First-principles data

At the transition-state theory with Eckart tunneling on ωB97M-V//ωB97X-D3(BJ) level, the gas-phase addition MoO2Br2 + CH3OH → MoO(CH3O)(OH)Br2 (remark: not checked against measurements; may be far slower at low pressure) shows a log₁₀ of the second-order rate constant (cm³ molecule⁻¹ s⁻¹) in the infinite-pressure limit at 100 °C of -24.2, a log₁₀ of the second-order rate constant (cm³ molecule⁻¹ s⁻¹) in the infinite-pressure limit at 200 °C of -22.3, a log₁₀ of the second-order rate constant (cm³ molecule⁻¹ s⁻¹) in the infinite-pressure limit at 300 °C of -20.9 and a log₁₀ of the second-order rate constant (cm³ molecule⁻¹ s⁻¹) in the infinite-pressure limit at 400 °C of -19.9.
According to transition-state theory with Eckart tunneling on PW6B95-D3(BJ)//ωB97X-D3(BJ), SnCl4 + SiH2Cl2 → SnHCl3 + SiHCl3 (gas-phase ligand exchange) (remark: not checked against measurements) has a log₁₀ of the second-order rate constant (cm³ molecule⁻¹ s⁻¹) in the infinite-pressure limit at 100 °C of -32.0, a log₁₀ of the second-order rate constant (cm³ molecule⁻¹ s⁻¹) in the infinite-pressure limit at 200 °C of -28.4, a log₁₀ of the second-order rate constant (cm³ molecule⁻¹ s⁻¹) in the infinite-pressure limit at 300 °C of -26.0 and a log₁₀ of the second-order rate constant (cm³ molecule⁻¹ s⁻¹) in the infinite-pressure limit at 400 °C of -24.4.
At the transition-state theory with Eckart tunneling on r2SCAN-D4//ωB97X-D3(BJ) level, the gas-phase reaction Si(CH3)3(N(CH3)2) + SiH(OSiH3)3 → Si(CH3)3(Si(OSiH3)3) + HN(CH3)2 (second reactant: a molecular model of a hydride; surface modeled: silica) (remark: not checked against measurements) shows a log₁₀ of the second-order rate constant (cm³ molecule⁻¹ s⁻¹) in the infinite-pressure limit at 100 °C of -42.4, a log₁₀ of the second-order rate constant (cm³ molecule⁻¹ s⁻¹) in the infinite-pressure limit at 200 °C of -36.9, a log₁₀ of the second-order rate constant (cm³ molecule⁻¹ s⁻¹) in the infinite-pressure limit at 300 °C of -33.3 and a log₁₀ of the second-order rate constant (cm³ molecule⁻¹ s⁻¹) in the infinite-pressure limit at 400 °C of -30.7.
According to transition-state theory with Eckart tunneling on PBE0-D3(BJ)//ωB97X-D3(BJ), the gas-phase protolysis IrCp(CO)2 + HCOOH → Ir(HCOO)(CO)2 + CpH (remark: the same calculation in ωB97M-V missed its lab check on rates; part of the path wasn't followed, so the barrier may be higher) has a log₁₀ of the second-order rate constant (cm³ molecule⁻¹ s⁻¹) in the infinite-pressure limit at 100 °C of -26.5, a log₁₀ of the second-order rate constant (cm³ molecule⁻¹ s⁻¹) in the infinite-pressure limit at 200 °C of -24.1, a log₁₀ of the second-order rate constant (cm³ molecule⁻¹ s⁻¹) in the infinite-pressure limit at 300 °C of -22.5 and a log₁₀ of the second-order rate constant (cm³ molecule⁻¹ s⁻¹) in the infinite-pressure limit at 400 °C of -21.3.
According to transition-state theory with Eckart tunneling on r2SCAN-D4//ωB97X-D3(BJ), the vapor-phase ligand redistribution TiI4 + Al(N(CH3)2)3 → Ti(N(CH3)2)I3 + Al(N(CH3)2)2I (remark: not checked against measurements; part of the path wasn't followed, so the barrier may be higher; overstated, as the saddle lies below the reactants) has a log₁₀ of the second-order rate constant (cm³ molecule⁻¹ s⁻¹) in the infinite-pressure limit at 100 °C of -14.4, a log₁₀ of the second-order rate constant (cm³ molecule⁻¹ s⁻¹) in the infinite-pressure limit at 200 °C of -14.6, a log₁₀ of the second-order rate constant (cm³ molecule⁻¹ s⁻¹) in the infinite-pressure limit at 300 °C of -14.8 and a log₁₀ of the second-order rate constant (cm³ molecule⁻¹ s⁻¹) in the infinite-pressure limit at 400 °C of -14.9.
According to transition-state theory with Eckart tunneling on r2SCAN-D4//ωB97X-D3(BJ), the gas-phase ligand exchange WCl6 + SiH2Cl2 → WHCl5 + SiHCl3 (remark: not checked against measurements) has a log₁₀ of the second-order rate constant (cm³ molecule⁻¹ s⁻¹) in the infinite-pressure limit at 100 °C of -29.9, a log₁₀ of the second-order rate constant (cm³ molecule⁻¹ s⁻¹) in the infinite-pressure limit at 200 °C of -26.7, a log₁₀ of the second-order rate constant (cm³ molecule⁻¹ s⁻¹) in the infinite-pressure limit at 300 °C of -24.6 and a log₁₀ of the second-order rate constant (cm³ molecule⁻¹ s⁻¹) in the infinite-pressure limit at 400 °C of -23.1.
At the transition-state theory with Eckart tunneling on PW6B95-D3(BJ)//ωB97X-D3(BJ) level, the gas-phase protolysis Ni(CH2CHCH2)Cp + HI → Ni(CH2CHCH2)I + CpH (remark: the same calculation in ωB97M-V missed its lab check on rates) shows a log₁₀ of the second-order rate constant (cm³ molecule⁻¹ s⁻¹) in the infinite-pressure limit at 100 °C of -19.0, a log₁₀ of the second-order rate constant (cm³ molecule⁻¹ s⁻¹) in the infinite-pressure limit at 200 °C of -17.9, a log₁₀ of the second-order rate constant (cm³ molecule⁻¹ s⁻¹) in the infinite-pressure limit at 300 °C of -17.1 and a log₁₀ of the second-order rate constant (cm³ molecule⁻¹ s⁻¹) in the infinite-pressure limit at 400 °C of -16.6.
According to transition-state theory with Eckart tunneling on r2SCAN-D4//ωB97X-D3(BJ), the gas-phase abstraction Mo((CH3)3CN)2(N(CH3)2)2 + H → Mo(CH3C(CH2)(CH3)N)((CH3)3CN)(N(CH3)2)2 + H2 (remark: not checked against measurements) has a log₁₀ of the second-order rate constant (cm³ molecule⁻¹ s⁻¹) in the infinite-pressure limit at 100 °C of -11.9, a log₁₀ of the second-order rate constant (cm³ molecule⁻¹ s⁻¹) in the infinite-pressure limit at 200 °C of -11.6, a log₁₀ of the second-order rate constant (cm³ molecule⁻¹ s⁻¹) in the infinite-pressure limit at 300 °C of -11.3 and a log₁₀ of the second-order rate constant (cm³ molecule⁻¹ s⁻¹) in the infinite-pressure limit at 400 °C of -11.2.
According to transition-state theory with Eckart tunneling on PBE0-D3(BJ)//ωB97X-D3(BJ), the gas-phase reaction SiCl3(CH2CH2CH3) + Si(NH2)(OSiH3)3 → Si(OSiH3)3(NHSiCl2(CH2CH2CH3)) + HCl (second reactant: a molecular model of an amino group on oxide; surface modeled: silicon oxynitride) (remark: not checked against measurements) has a log₁₀ of the second-order rate constant (cm³ molecule⁻¹ s⁻¹) in the infinite-pressure limit at 100 °C of -25.0, a log₁₀ of the second-order rate constant (cm³ molecule⁻¹ s⁻¹) in the infinite-pressure limit at 200 °C of -23.6, a log₁₀ of the second-order rate constant (cm³ molecule⁻¹ s⁻¹) in the infinite-pressure limit at 300 °C of -22.7 and a log₁₀ of the second-order rate constant (cm³ molecule⁻¹ s⁻¹) in the infinite-pressure limit at 400 °C of -22.0.
According to transition-state theory with Eckart tunneling on r2SCAN-D4//ωB97X-D3(BJ), the gas-phase silylation GaF3 + SiH4 → Ga(SiH3)F2 + HF (remark: not checked against measurements) has a log₁₀ of the second-order rate constant (cm³ molecule⁻¹ s⁻¹) in the infinite-pressure limit at 100 °C of -24.6, a log₁₀ of the second-order rate constant (cm³ molecule⁻¹ s⁻¹) in the infinite-pressure limit at 200 °C of -22.0, a log₁₀ of the second-order rate constant (cm³ molecule⁻¹ s⁻¹) in the infinite-pressure limit at 300 °C of -20.3 and a log₁₀ of the second-order rate constant (cm³ molecule⁻¹ s⁻¹) in the infinite-pressure limit at 400 °C of -19.0.
According to transition-state theory with Eckart tunneling on CCSD(T)//ωB97X-D3(BJ), BCl3 + Si2H6 → BHCl2 + SiH3SiH2Cl (gas-phase ligand exchange) (remark: not checked against measurements) has a log₁₀ of the second-order rate constant (cm³ molecule⁻¹ s⁻¹) in the infinite-pressure limit at 100 °C of -28.7, a log₁₀ of the second-order rate constant (cm³ molecule⁻¹ s⁻¹) in the infinite-pressure limit at 200 °C of -25.5, a log₁₀ of the second-order rate constant (cm³ molecule⁻¹ s⁻¹) in the infinite-pressure limit at 300 °C of -23.5 and a log₁₀ of the second-order rate constant (cm³ molecule⁻¹ s⁻¹) in the infinite-pressure limit at 400 °C of -22.0.
According to transition-state theory with Eckart tunneling on r2SCAN-D4//ωB97X-D3(BJ), the gas-phase ligand exchange Mo(CH2CHCH2)Cp(CO)2 + BH3 → MoHCp(CO)2 + BH2CH2CHCH2 (remark: not checked against measurements) has a log₁₀ of the second-order rate constant (cm³ molecule⁻¹ s⁻¹) in the infinite-pressure limit at 100 °C of -24.3, a log₁₀ of the second-order rate constant (cm³ molecule⁻¹ s⁻¹) in the infinite-pressure limit at 200 °C of -20.5, a log₁₀ of the second-order rate constant (cm³ molecule⁻¹ s⁻¹) in the infinite-pressure limit at 300 °C of -18.1 and a log₁₀ of the second-order rate constant (cm³ molecule⁻¹ s⁻¹) in the infinite-pressure limit at 400 °C of -16.9.
At the transition-state theory with Eckart tunneling on r2SCAN-D4//ωB97X-D3(BJ) level, the gas-phase protolysis Co(acac)2 + HCOOH → Co(HCOO)(acac) + Hacac (Hacac: acetylacetone (enol), acac: acetylacetonate) (remark: the same calculation in ωB97M-V missed its lab check on rates; overstated, as the saddle lies below the reactants) shows a log₁₀ of the second-order rate constant (cm³ molecule⁻¹ s⁻¹) in the infinite-pressure limit at 100 °C of -14.1, a log₁₀ of the second-order rate constant (cm³ molecule⁻¹ s⁻¹) in the infinite-pressure limit at 200 °C of -13.8, a log₁₀ of the second-order rate constant (cm³ molecule⁻¹ s⁻¹) in the infinite-pressure limit at 300 °C of -13.9 and a log₁₀ of the second-order rate constant (cm³ molecule⁻¹ s⁻¹) in the infinite-pressure limit at 400 °C of -13.9.
At the transition-state theory with Eckart tunneling on PW6B95-D3(BJ)//ωB97X-D3(BJ) level, the gas-phase protolysis BCl3 + NH3 → BCl2NH2 + HCl (remark: the same calculation in ωB97M-V missed its lab check on rates) shows a log₁₀ of the second-order rate constant (cm³ molecule⁻¹ s⁻¹) in the infinite-pressure limit at 100 °C of -16.2, a log₁₀ of the second-order rate constant (cm³ molecule⁻¹ s⁻¹) in the infinite-pressure limit at 200 °C of -15.5, a log₁₀ of the second-order rate constant (cm³ molecule⁻¹ s⁻¹) in the infinite-pressure limit at 300 °C of -15.1 and a log₁₀ of the second-order rate constant (cm³ molecule⁻¹ s⁻¹) in the infinite-pressure limit at 400 °C of -14.7.
At the transition-state theory with Eckart tunneling on PBE0-D3(BJ)//ωB97X-D3(BJ) level, the homogeneous gas-phase protolytic reaction between TiI4 and H2O2 producing Ti(OOH)I3 and HI (remark: the same calculation in ωB97M-V missed its lab check on rates) shows a log₁₀ of the second-order rate constant (cm³ molecule⁻¹ s⁻¹) in the infinite-pressure limit at 100 °C of -14.7, a log₁₀ of the second-order rate constant (cm³ molecule⁻¹ s⁻¹) in the infinite-pressure limit at 200 °C of -14.6, a log₁₀ of the second-order rate constant (cm³ molecule⁻¹ s⁻¹) in the infinite-pressure limit at 300 °C of -14.5 and a log₁₀ of the second-order rate constant (cm³ molecule⁻¹ s⁻¹) in the infinite-pressure limit at 400 °C of -14.4.
At the transition-state theory with Eckart tunneling on ωB97M-V//ωB97X-D3(BJ) level, the gas-phase ligand exchange Rh(C2H4)2(acac) + Al(CH3)3 → Rh(C2H4)2(CH3) + Al(acac)(CH3)2 (acac: acetylacetonate) (remark: not checked against measurements; one step's saddle wasn't found in DFT; a far lower saddle may exist; overstated, as the saddle lies below the reactants) shows a log₁₀ of the second-order rate constant (cm³ molecule⁻¹ s⁻¹) in the infinite-pressure limit at 100 °C of -9.5, a log₁₀ of the second-order rate constant (cm³ molecule⁻¹ s⁻¹) in the infinite-pressure limit at 200 °C of -9.5, a log₁₀ of the second-order rate constant (cm³ molecule⁻¹ s⁻¹) in the infinite-pressure limit at 300 °C of -9.9 and a log₁₀ of the second-order rate constant (cm³ molecule⁻¹ s⁻¹) in the infinite-pressure limit at 400 °C of -10.6.
According to transition-state theory with Eckart tunneling on PW6B95-D3(BJ)//ωB97X-D3(BJ), the gas-phase ligand exchange SiCl4 + Al(N(CH3)2)3 → SiCl3N(CH3)2 + Al(N(CH3)2)2Cl (remark: not checked against measurements) has a log₁₀ of the second-order rate constant (cm³ molecule⁻¹ s⁻¹) in the infinite-pressure limit at 100 °C of -16.3, a log₁₀ of the second-order rate constant (cm³ molecule⁻¹ s⁻¹) in the infinite-pressure limit at 200 °C of -16.1, a log₁₀ of the second-order rate constant (cm³ molecule⁻¹ s⁻¹) in the infinite-pressure limit at 300 °C of -15.9 and a log₁₀ of the second-order rate constant (cm³ molecule⁻¹ s⁻¹) in the infinite-pressure limit at 400 °C of -15.8.
At the transition-state theory with Eckart tunneling on CCSD(T)//ωB97X-D3(BJ) level, the gas-phase reaction CH3CH2SH + cyclo[OSiH2OSiH2OSiH2] → CH3CH2SSiH2OSiH2OSiH2OH (second reactant: a molecular model of a siloxane ring of three Si; surface modeled: silica) (remark: not checked against measurements) shows a log₁₀ of the second-order rate constant (cm³ molecule⁻¹ s⁻¹) in the infinite-pressure limit at 100 °C of -34.7, a log₁₀ of the second-order rate constant (cm³ molecule⁻¹ s⁻¹) in the infinite-pressure limit at 200 °C of -30.5, a log₁₀ of the second-order rate constant (cm³ molecule⁻¹ s⁻¹) in the infinite-pressure limit at 300 °C of -27.8 and a log₁₀ of the second-order rate constant (cm³ molecule⁻¹ s⁻¹) in the infinite-pressure limit at 400 °C of -25.8.
According to transition-state theory with Eckart tunneling on PW6B95-D3(BJ)//ωB97X-D3(BJ), the gas-phase reaction HfCp2Cl2 + Si(OH)(NH2)3 → Hf(OSi(NH2)3)CpCl2 + CpH (second reactant: a molecular model of a silanol on nitride; surface modeled: silicon nitride) (remark: not checked against measurements; another of the model's groups binds in the highest saddle, which may lie too low) has a log₁₀ of the second-order rate constant (cm³ molecule⁻¹ s⁻¹) in the infinite-pressure limit at 100 °C of -21.3, a log₁₀ of the second-order rate constant (cm³ molecule⁻¹ s⁻¹) in the infinite-pressure limit at 200 °C of -20.5, a log₁₀ of the second-order rate constant (cm³ molecule⁻¹ s⁻¹) in the infinite-pressure limit at 300 °C of -20.0 and a log₁₀ of the second-order rate constant (cm³ molecule⁻¹ s⁻¹) in the infinite-pressure limit at 400 °C of -19.5.
At the transition-state theory with Eckart tunneling on r2SCAN-D4//ωB97X-D3(BJ) level, the gas-phase reaction CH3CH2OH + Si(CH3)(OSiH3)3 → CH4 + Si(OSiH3)3(OCH2CH3) (second reactant: a molecular model of a methyl; surface modeled: a low-k organosilicate) (remark: not checked against measurements) shows a log₁₀ of the second-order rate constant (cm³ molecule⁻¹ s⁻¹) in the infinite-pressure limit at 100 °C of -36.5, a log₁₀ of the second-order rate constant (cm³ molecule⁻¹ s⁻¹) in the infinite-pressure limit at 200 °C of -32.2, a log₁₀ of the second-order rate constant (cm³ molecule⁻¹ s⁻¹) in the infinite-pressure limit at 300 °C of -29.4 and a log₁₀ of the second-order rate constant (cm³ molecule⁻¹ s⁻¹) in the infinite-pressure limit at 400 °C of -27.3.
At the transition-state theory with Eckart tunneling on r2SCAN-D4//ωB97X-D3(BJ) level, the gas-phase silylation MoO2(acac)2 + Si2H6 → MoO2(SiH3)(acac) + SiH3OC(CH3)(CHC(CH3)(O)) (acac: acetylacetonate) (remark: not checked against measurements; part of the path wasn't followed, so the barrier may be higher) shows a log₁₀ of the second-order rate constant (cm³ molecule⁻¹ s⁻¹) in the infinite-pressure limit at 100 °C of -40.7, a log₁₀ of the second-order rate constant (cm³ molecule⁻¹ s⁻¹) in the infinite-pressure limit at 200 °C of -35.4, a log₁₀ of the second-order rate constant (cm³ molecule⁻¹ s⁻¹) in the infinite-pressure limit at 300 °C of -32.0 and a log₁₀ of the second-order rate constant (cm³ molecule⁻¹ s⁻¹) in the infinite-pressure limit at 400 °C of -29.5.
At the transition-state theory with Eckart tunneling on CCSD(T)//ωB97X-D3(BJ) level, the gas-phase ligand exchange In(CH3)3 + SiH2Cl2 → InH(CH3)2 + SiHCl2CH3 (remark: not checked against measurements; its basis overbinds saddles with such heavy atoms, so the barrier is probably too low) shows a log₁₀ of the second-order rate constant (cm³ molecule⁻¹ s⁻¹) in the infinite-pressure limit at 100 °C of -27.4, a log₁₀ of the second-order rate constant (cm³ molecule⁻¹ s⁻¹) in the infinite-pressure limit at 200 °C of -24.9, a log₁₀ of the second-order rate constant (cm³ molecule⁻¹ s⁻¹) in the infinite-pressure limit at 300 °C of -23.3 and a log₁₀ of the second-order rate constant (cm³ molecule⁻¹ s⁻¹) in the infinite-pressure limit at 400 °C of -22.1.
At the transition-state theory with Eckart tunneling on PBE0-D3(BJ)//ωB97X-D3(BJ) level, AlH(CH3)2 + SiH2Cl2 → AlH(CH3)Cl + SiH2ClCH3 (gas-phase ligand exchange) (remark: not checked against measurements) shows a log₁₀ of the second-order rate constant (cm³ molecule⁻¹ s⁻¹) in the infinite-pressure limit at 100 °C of -23.5, a log₁₀ of the second-order rate constant (cm³ molecule⁻¹ s⁻¹) in the infinite-pressure limit at 200 °C of -21.8, a log₁₀ of the second-order rate constant (cm³ molecule⁻¹ s⁻¹) in the infinite-pressure limit at 300 °C of -20.6 and a log₁₀ of the second-order rate constant (cm³ molecule⁻¹ s⁻¹) in the infinite-pressure limit at 400 °C of -19.7.
According to transition-state theory with Eckart tunneling on ωB97M-V//ωB97X-D3(BJ), the gas-phase oxidative addition MoCl4 + SiH4 → MoH(SiH3)Cl4 (remark: this method missed its lab check on rates; part of the path wasn't followed, so the barrier may be higher; needs a change of spin, so may be far slower; may be far slower at low pressure; a path in another spin may be far faster) has a log10 of the HPL rate coefficient (cm³ molecule⁻¹ s⁻¹) on the singlet PES at 100 °C of -33.5, a log10 of the HPL rate coefficient (cm³ molecule⁻¹ s⁻¹) on the singlet PES at 200 °C of -29.2, a log10 of the HPL rate coefficient (cm³ molecule⁻¹ s⁻¹) on the singlet PES at 300 °C of -26.4 and a log10 of the HPL rate coefficient (cm³ molecule⁻¹ s⁻¹) on the singlet PES at 400 °C of -24.4.